intermetallic ZrGa₂Al [P4/mmm] / GGA-PBEsol / theoretical E_gap 0.00 eV
Al3NAs2 [I-4m2], +1.5% uniaxial strain along [110], other dimensions held / HSE / theoretical E_gap 1.00 eV
Y₃AlO (yttrium aluminum oxide) [Pm3̄m] / HSE / theoretical E_gap 0.00 eV
intermetallic PdAuAgIn₂ [P3m1] / HISS / theoretical E_gap 0.00 eV
BaAl₂SiSe₆ [P1], +2.4% biaxial strain in (010), no Poisson relaxation / HSE / theoretical E_gap 3.52 eV
intermetallic AgInGa [Ima2], keeping the AgInSn lattice / rMGGAC / theoretical E_gap 0.00 eV
MgTe (magnesium telluride) [P4₂/mnm], pressurized to 1 GPa / sX-LDA / theoretical E_gap 2.76 eV [measured: MgTe (zincblende, F-43m) at ambient pressure: band gap = 3.4 eV (direct, low temperature)]
Ga₃Al₂AsSb₄ [Imm2], +1.5% [010] uniaxial strain, lateral dimensions fixed / r2SCAN-L / theoretical E_gap 0.42 eV
FeBiO₄ (iron bismuth oxide) [Cmmm] / HSE (remark: doubtful) / theoretical E_gap 1.07 eV
CsHF [C2/m], +0.75% uniaxial strain along [100] / CAM-B3LYP / theoretical E_gap 10.30 eV
Sc2O3 [Pbcn], on the lattice of In2O3 / HSE / theoretical E_gap 5.25 eV [measured: unstrained Sc2O3 (Ia-3): band gap = 5.7 eV]
intermetallic Ti₈Fe₂ZnCd [I4/mmm], +1.5% [001] uniaxial strain, lateral dimensions fixed / vdW-DF-cx / theoretical E_gap 0.00 eV